Compound & Space group & System & Functional & Remark & Result \\
\hline
monoclinic cobalt monogermanide & - & - & r2SCAN meta-GGA & - & mean atomic volume 13.0 A^3/atom \\
Y2Mo2O7 & Fd-3m & +2% biaxial strain in the (001) plane & DFT (PBEsol) & - & mean density of states in a window of roughly ±0.4 eV centred on E$_{F}$ 0.309 states/eV per atom; DOS spin polarization near E$_{F}$ 83.37 %; largest atomic spin magnetic moment 1.690 Bohr magnetons; ΔE vs. the undeformed cell 9.655 meV atom⁻¹; ⟨σ$_{∥}$⟩ (tension positive) 6.553 GPa \\
NaAu$_{3}$HfTe$_{4}$ & #215 & (001) biaxial strain, ε = +3.6% & DFT (PBEsol) & - & orientationally averaged effective hole mass (harmonic average) 0.316 m₀; ΔE vs. the undeformed cell 11.67 meV atom⁻¹; ⟨σ$_{∥}$⟩ (tension positive) 1.729 GPa \\
SnInSbTe4 & - & sheet & r2SCAN meta-GGA & - & a 4.344 Å; nearest-neighbor distance averaged over all atoms 3.028 Å; distance between the outermost atomic planes 10.83 Å \\
D019 WCo$_{3}$ & - & (0001) biaxial strain, ε = +2.4% & PET-OMat-S (machine-learned potential) & - & ΔE vs. the undeformed cell 21.27 meV atom⁻¹; ⟨σ$_{∥}$⟩ (tension positive) 12.08 GPa \\
Ti$_{3}$Nb$_{2}$V$_{2}$N$_{7}$ & #160 & under biaxial strain of +2.25% in the (0001) plane, other dimensions fixed & r2SCAN meta-GGA & doubtful & ΔE vs. the undeformed cell 19.45 meV atom⁻¹ \\
Mn2GeSe4 & I-42m & - & HSE06 hybrid DFT & - & effective mass of electrons 0.60 m₀ \\
NbW2Mo4 & C2/m & -1.6% uniaxial strain along [001] & DFT (PBEsol) & - & mean atomic volume 15.6 A^3/atom \\
VSe$_{5}$ & #63 & ferromagnetic & rev-vdW-DF2 & - & formation energy -0.33 eV/atom \\
Y$_{4}$Zn$_{4}$AlPb & #83 & (100) biaxial strain, ε = -1.6% & r2SCAN meta-GGA & - & mean atomic volume 21.9 A^3/atom \\
Si$_{2}$HCl$_{5}$ & #14 & - & rVV10 & - & lowest Γ-point phonon frequency excluding acoustic modes (imaginary reported as negative) 20.52 cm⁻¹ \\
IrBiO$_{4}$ & #15 & - & MACE-MPA-0 (machine-learned potential) & without LO-TO splitting & maximum zone-center phonon frequency (no LO-TO splitting) 644 cm⁻¹ \\